Simulation summary

According to r²SCAN + SOC, the nickel vanadium selenide NiVSe₂ (P2₁/c) has a local orbital moment on Ni with [1 0 −0.11] as the spin quantisation axis of 0.013 μB, a local orbital moment on V with [1 0 −0.11] as the spin quantisation axis of -0.017 μB, a m_orb(Ni) for M ∥ b of 0.004 μB and a m_orb(V) for M ∥ b of -0.011 μB.

At the r²SCAN level, intermetallic ScNbRuRh (F-43m) shows a n(Rh 4d) per atom summed over filled states of 8.3 and an occupied Rh 4d band centre relative to E_F of -3.53 eV.

At the r²SCAN level, intermetallic Zr₃Ga₂ (P4/mbm) shows a resistivity × MFP, worst axis of 31.6 ×10⁻¹⁶ Ω m².

According to r²SCAN, intermetallic Li₃Hg (Fm-3m) has an electronic density of states at the Fermi level N(E_F) of 0.39 per eV per atom.

According to r²SCAN, As₂CsO₈Pu (P-3) has a nearest-neighbour bond length d(As–O) of 1.63 Å, a nearest-neighbour bond length d(Pu–O) of 2.13 Å and a nearest-neighbour bond length d(Cs–O) of 3.24 Å.

At the r²SCAN level, Sr2Pd4Sn3Ge (P-4m2) shows a n(Ge 4s) per atom summed over filled states of 1.6, an occupied Ge 4s band centre relative to E_F of -8.35 eV, a n(Ge 4p) per atom summed over filled states of 3.0 and an occupied Ge 4p band centre relative to E_F of -2.77 eV.

At the r²SCAN level, the hafnium palladium germanide HfPdGe (P-62m) shows a mean Hf Bader volume of 14.0 Å3, a mean Pd Bader volume of 18.6 Å3 and a mean Ge Bader volume of 18.0 Å3.

According to r²SCAN+rVV10, the Mössbauer hyperfine parameters of 121Sb in C₂H₄F₇OSb (P2₁/c) has a chemical isomer shift of antimony with respect to InSb of 9.95 mm/s, an antimony nuclear quadrupole coupling e²Qq of 0.76 mm/s, a principal EFG component V_zz at the Sb site of -1.74 ×10²¹ V/m² and a Sb quadrupolar asymmetry parameter η_Q of 0.29.

According to r²SCAN, intermetallic Ti₅Co₄Ga (P4/mmm) has an intraband plasma frequency of 2.74 eV, an rms band velocity at the Fermi level of 2.92 ×10⁵ m/s, a λ × ρ_0 of 21.0 ×10⁻¹⁶ Ω m², a minimum plasma frequency of 1.89 eV, a maximum Drude plasma frequency of 3.08 eV and a product of bulk resistivity and mean free path (ρ_0λ) along the optimal axis of 17.1 ×10⁻¹⁶ Ω m².

According to HSE06, Cr₂O₆Si (Pnnm) has a computed smallest valence-to-conduction band separation at the same k-point of 0.74 eV.

At the r²SCAN level, the barium ruthenium tungsten oxide Ba₄Ru₂WO₁₂ (R3m) shows an average Bader charge of Ba of 1.62 e, an average Bader charge of Ru of 2.05 e, an average Bader charge of W of 3.04 e and an average Bader charge of O of -1.14 e.

According to r²SCAN, intermetallic CrNi (P4/mmm) has a reflectance at a wavelength of 450 nm of 66 %, a reflectance at a wavelength of 550 nm of 64 %, a reflectance at a wavelength of 633 nm of 57 % and a reflectance at a wavelength of 650 nm of 56 %.

At the r²SCAN+U level, the lithium copper manganese oxide LiCuMn₂O₆ (Cm) shows a nearest-neighbour bond length d(Cu–O) of 1.84 Å, a nearest-neighbour bond length d(Mn–O) of 1.84 Å and a nearest-neighbour bond length d(Li–O) of 1.96 Å.

According to r²SCAN, the strontium vanadium oxide SrV₃O₉ (C222₁) has a mean Sr Bader volume of 17.9 Å3, a mean V Bader volume of 7.7 Å3 and a mean O Bader volume of 18.4 Å3.

According to r²SCAN, Ba3Ni2Sn7 (Cmmm) has a heat of formation of -0.46 eV atom⁻¹.

At the r²SCAN level, intermetallic Hf₂ZrPt₉ (P4/mmm) shows a real dielectric function ε_1(633 nm) of 11 and an imaginary permittivity ε″ at 633 nm of 41.